Q: What does rev-vdW-DF2 give for the band of the O-H stretch of hydrogen-bonded OH bonded to Si (the lower in wavenumber of 2 such; one mode per cell) at the reacting site after the step O-Hf(C5H5)(NMe2)2* → O-HfH(C5H5)(NMe2)* + MeN=CH2 (earlier: HfCp(NMe2)3 binds at O-H and loses NMe2 as HNMe2) on hydroxylated α-cristobalite SiO2(101) (single silanols, 4.9 OH/nm²) (1.6 nm² cell) (remark: the product may have lower forms)?
A: The mean length of the stretching bonds is 0.986 Å.